Simulation summary

Q: What does rev-vdW-DF2 give for Ru in place of one Si atom 0.5 Å below the Si/Ti-terminated C54-TiSi2(131) surface (axes a < b < c, Ru relaxes off the site) (remark: a host atom moved far off its site)?
A: The z(Ru) − z(top atoms of clean surface) is -0.93 Å, the deviation of the ruthenium atom from the regular lattice position is 1.06 Å, the d_min(Ru–Si) is 2.33 Å, the d_min(Ru–Ti) is 2.47 Å, the Bader charge on Ru is -1.44 e and the largest shift in a host atom's position is 1.49 Å.

Task: estimate the HISS result for copper incorporated on the tin sublattice (CuSn) in rutile SnO2 (space group P4_2/mnm) (net magnetization 2 μB (q = -1), 1 μB (q = -2)) (remark: such barriers missed their lab check, and real ones can be far lower).
Answer: classical electron-capture energy barrier from the crossing of the configuration-coordinate curves, initial charge -1 0.05 eV, Marcus barrier height for electron trapping at the defect with charge -1 0.06 eV, classical activation energy for hole capture at charge -2, from the CC diagram 0.94 eV and Marcus barrier height for hole trapping at the defect with charge -2 0.72 eV

Task: estimate the DFT (PBEsol) result for lateral P transport along the coincidence interface of the (111) face of Cu with the Si-terminated (111) face of 3C-SiC (near-coincidence 13:9 cell, rotated through 13.9°, SiC layer under -1.4% and -1.4% in-plane strain) (remark: the same calculation in r2SCAN missed its lab check; an idealized interface).
Answer: energy of the segregated solute minus that at its most stable site in bulk Cu -0.78 eV

Task: estimate the hybrid DFT (HSE06) result for the V_SiH complex close to the SiO2-on-polar-4H-SiC interface (distance from interface 1 0.7 Å, within 4H-SiC, (0001) Si-face in contact with SiO2) (remark: one site in one model; not checked against measurements).
Answer: H binding energy at fixed charge state q = -2 (free-atom reference, positive = bound) 4.32 eV, H binding energy at fixed charge state q = -3 (free-atom reference, positive = bound) 4.47 eV and H binding energy Eb (free-atom reference, positive if bound, EF at the 4H-SiC CBM) 4.47 eV

Task: estimate the r2SCAN+rVV10 result for W/Os(0001) (single adatom, B step, triangular microfacet) (remark: this method missed its lab check on barriers).
Answer: energy barrier for adatom hops across the upper terrace 0.763 eV, Ea for hopping along the step foot 1.130 eV, activation energy for hopping down over the step edge, starting at the upper edge 0.953 eV, Ehrlich–Schwoebel barrier for hopping (step-descent saddle energy minus terrace saddle energy) 0.383 eV, descent saddle-point energy for the exchange mechanism, relative to the upper-edge adsorption site 1.004 eV and additional step-edge barrier for exchange descent, taken as descent saddle energy minus terrace saddle energy 0.433 eV

Task: estimate the rev-vdW-DF2 with HSE06 band edges result for gold incorporated on the indium sublattice (AuIn) in zinc-blende InSb (space group F-43m) (using elemental reference phases for the atomic chemical potentials) (remark: an unsure finite-size correction; not checked against measurements).
Answer: defect formation energy at mid-gap 1.39 eV and stable charge state q at midgap EF -1 e

Task: estimate the r2SCAN+rVV10 result for a gain peak (mostly the O-H stretch of weakly hydrogen-bonded OH bonded to two Al) in the infrared difference spectrum (after less before, reacting groups only, field normal to the surface, 20 cm-1 line width) of the step O-H* + Hf(MeCp)2Me(OMe) → O-Hf(MeCp)2(OMe)* + CH4 on hydroxyl-terminated α-Al2O3(0001) (15.3 μ-OH/nm²) (1.4 nm² surface cell) (remark: not checked against measurements; the product may have lower forms).
Answer: height-matched single-line IR intensity gained per simulation cell 18 km/mol

Q: What does rev-vdW-DF2 give for the band of the O-H stretch of OH bonded to Hf and Si (one mode per cell) at the reacting site before the step Hf-O-H* + TiCl4 → Hf-O-TiCl3* + HCl (earlier: HfCl4 binds at O-H and loses Cl as HCl, then H2O replaces the grafted group's Cl with OH, releasing HCl (three times)) on hydroxylated α-cristobalite SiO2(101) (single silanols, 4.9 OH/nm²) (1.6 nm² surface cell) (remark: not checked against measurements)?
A: The infrared intensity per cell for polarization perpendicular to the surface is 14 km/mol.

Task: estimate the hybrid DFT (HSE06) result for H on As's site in InAl3As4 (space group P-43m) (an ordered alloy).
Answer: shortest H–Al separation, defect charge +2 1.74 Å, H dopant offset from the lattice site at q = +2 0.98 Å, shortest H–Al separation, defect charge 0 1.85 Å, H dopant offset from the lattice site at q = 0 1.33 Å, shortest H–Al separation, defect charge -1 1.59 Å and H dopant offset from the lattice site at q = -1 1.15 Å

Task: estimate the PBEsol (partly with r2SCAN force constants) + T-matrix and Boltzmann transport result for an interstitial copper atom (Cu_i) in cubic MgO (space group Fm-3m) (1 × 10²⁰ cm⁻³ defects in the +2 charge state, 1 unpaired electron each, excluding scattering by free carriers) (remark: the same calculation in r2SCAN missed its lab check on dopants that give free carriers; the defect's scattering is probably a little low; leaves out scattering by the defect's spin or reorientation; may not be converged in the phonon mesh; rough, as an atom is too loosely held to be harmonic; sensitive to a small gap between the defect's levels).
Answer: lattice thermal conductivity κL at 200 K 37.4 W/(m K), lattice thermal conductivity κL at 400 K 24.6 W/(m K) and lattice thermal conductivity κL at 600 K 17.6 W/(m K)

Q: What does r2SCAN+rVV10 on r2SCAN geometries give for an extra Mo atom in amorphous La2Si2O7 (charge +4, mean over cells) (remark: not checked against measurements; a learned potential made the glass; a saddle is unconfirmed; a lower path may be missing)?
A: The Em for migration 10 Å away from the lowest-energy site is 5.96 eV.

Task: estimate the rev-vdW-DF2 result for an ordered monolayer of the carboxylic acid C11H5F17O2 (R-COOH → RCOO* + ½ H2, R = 1H,1H,2H,2H-perfluorodecyl) on bare Rh(111) (3.22 molecules per nm², 2 per cell) (remark: this kind of calculation missed its lab check; such tilts were far too large).
Answer: avg. tail tilt vs. surface normal 35 degrees

Task: estimate the DLPNO-CCSD(T)/CBS//B3LYP-D4 plus ωB97M-V/SMD solvation result for the oxidation of the Si-Si bond in the silicon cluster model SiH2(SiH3)-SiH3 by H2O2 in aqueous solution (single-step oxidation, etchant concentration 1 mol L⁻¹, no added explicit H2O) (remark: this method missed its lab check).
Answer: free energy of the pre-reaction complex with respect to the isolated reactants at 25 °C 26.6 kJ mol⁻¹, Gibbs energy barrier ΔG‡ from separated reactants, Si-Si and O-O rupture with 2 Si-O bonds formed, 25 °C 168.1 kJ mol⁻¹ and relative free energy of the product complex (PC) at 25 °C, with the sum of the isolated reactants set to zero -484.9 kJ mol⁻¹

Q: What does LAK on r2SCAN geometries give for a Zn atom (with a share of the trapped electrons; neighbours O at 1.96 and 1.98 Å; nearest metal Zn at 2.53 Å; 1.5 Å from the defect) at an O vacancy (charge 0; the missing O was bonded to 4 Zn; nearest metals Zn at 1.2 Å, Zn at 1.5 Å, Zn at 2.6 Å, Zn at 3.0 Å and Zn at 3.0 Å) in amorphous oxide of In and Zn in the atomic ratio 1:3 (remark: such values missed their lab check; a learned potential made the glass; it may ionize in a larger cell; includes a lasting rearrangement of the glass)?
A: The ⁶⁷Zn quadrupole coupling C_Q (eQV_zz/h) is 40.5 MHz and the electric field gradient asymmetry parameter is 0.31.

Task: estimate the DD-PBE0 on HSE06 geometries result for magnesium incorporated on the germanium sublattice (MgGe) in quartz-type GeO2 (charge +2, spin 2, about C1 symmetry, nucleus: Ge with 4 O at 1.72 to 1.82 Å, 3.42 Å from the atom with the most spin) (remark: a lower, rearranged state exists; the ground state is unsure; the isotropic part lacks core polarization).
Answer: ⁷³Ge Fermi contact hyperfine interaction 4.28 MHz and anisotropic ⁷³Ge hyperfine coupling constant b (A∥ = a + 2b) 0.09 MHz

Task: estimate the hybrid DFT (HSE06) result for the silicon–hydrogen complex (Si_C–H_i) in diamond (C) (net magnetization 1 μB (q = 0), 0 μB (q = -1), metastable geometry for q = -1) (remark: the pair isn't bound at some charges).
Answer: ΔQ in the one-dimensional configuration coordinate diagram (0/-1) 0.36 amu^½ Å and maximum displacement of any atom between the q = 0 and q = -1 geometries 0.04 Å

Task: estimate the r2SCAN with HSE06 band edges result for In on La's site in cubic La2O3 (space group Ia-3) (on the 8a site with 6 O neighbours at a mean 2.45 Å, in the growth that favours it most, with chemical potentials relative to the elements of -3.15 eV for In and -7.53 eV for La) (remark: not checked against measurements).
Answer: E_f(q = +2, EF = E_VBM) -0.08 eV, E_f(q = 0, EF = E_VBM) 1.04 eV, E_f(q = -1, EF = E_VBM) 5.41 eV, E_f(q = -2, EF = E_VBM) 8.76 eV and defect formation energy at mid-gap 1.04 eV

Q: What does DFT (r2SCAN) give for an O atom (bonded to 3 In and 1 Ga; 2.51 Å from the defect) at interstitial H (charge -1; as H on metal; nearest metals In at 1.7 Å, In at 2.0 Å, In at 3.1 Å, In at 3.5 Å and Ga at 3.7 Å) in non-crystalline In–Ga–Zn oxide with [In]:[Ga]:[Zn] = 10:1:1 (remark: such values missed their lab check; a learned potential made the glass; usually not the lowest form at this charge)?
A: The ¹⁷O C_Q is 2.37 MHz and the electric field gradient asymmetry parameter is 0.08.

Q: What does DFT (r2SCAN) give for wurtzite GaN with Be on 4.17% of the cation sites and Hf on 4.17% of the cation sites (stress-free, one quasi-random Ga44Be2Hf2N48 cell, single domain) (remark: not checked against measurements)?
A: The piezoelectric constant e33 is 0.77 C/m², the piezoelectric constant e31 is -0.39 C/m², the piezoelectric constant e15 is -0.26 C/m² and the e31,f is -0.59 C/m².

Task: estimate the r2SCAN+rVV10 result for polar orthorhombic ZrO2 (space group Pca2_1) with 3.12% of the cations replaced by Mg and 6.25% by Nb (zero stress, single Zr29Nb2MgO64 SQS cell, homogeneous polarization switching with polar and spacer layers interchanged) (remark: not checked against measurements; the band's highest image may be no saddle; another path to the same state is lower).
Answer: ferroelectric switching energy barrier 90.8 meV per formula unit

Q: What does r2SCAN+rVV10 give for the etch step (*Ge)(*Si)(*SiH)Ge(OH) + H2O(g) → (*Ge)(*SiH)Ge(OH)2 + *SiH (H2O breaking the Ge-Si back bond) on Si0.5Ge0.5(100)-(2×1):H (one H per dimer atom) (Ge bound before reaction to one O (1.81 Å), two Si (2.40 and 2.48 Å) and another Ge (2.45 Å), of which the 2.40 Å bond breaks, 1.22 nm² in-plane cell) (remark: not checked against measurements; one random arrangement of the alloy)?
A: The E_ads of the reactant (negative if bound) is -0.50 eV and the reaction energy from separated reactants to product is 0.25 eV.

Task: estimate the RPBE result for a single Sb adatom at a B step (with a triangular microfacet) of Cu(111) (remark: not checked against measurements).
Answer: adatom binding energy at the foot of the step, relative to the free atom (negative if bound) -3.251 eV

Task: estimate the DD-PBE0 on HSE06 geometries result for the magnesium–nitrogen complex (MgZr–NO) in monoclinic ZrO2 (space group P2_1/c) (charge 0, spin 1/2, on the O site with 3 Zr at a mean 2.09 Å, about C1 symmetry, nucleus: Zr with 6 O at 2.05 to 2.31 Å and 1 N at 2.26 Å, 2.26 Å from the atom with the most spin) (remark: the isotropic part lacks core polarization).
Answer: b(⁹¹Zr) (axial hf coupling, A∥ = a + 2b) 0.62 MHz

Q: What does harmonic transition-state theory on optB88-vdW//rev-vdW-DF2 give for the reaction Al(hfac)(CH3)2* → Al(hfac)(CH3)* + CH3* on Al/Cu-terminated θ-CuAl2(101) (hfac: hexafluoroacetylacetonate) (remark: the same calculation in rev-vdW-DF2 missed its lab check on barriers; the barrier may be far too high, as the top wasn't joined to the reactant; no saddle, as the path falls straight to the products)?
A: The log10 of the rate constant of the forward reaction in s⁻¹ at 200 °C is 2.2, the log10 of the rate constant of the forward reaction in s⁻¹ at 300 °C is 3.9, the log10 of the rate constant of the forward reaction in s⁻¹ at 400 °C is 5.2, the log10 of the site-normalized backward rate constant in s⁻¹ at unit coverages, 300 °C is 0.0 and the log10 of the reactive sticking probability at 300 °C is 0.0.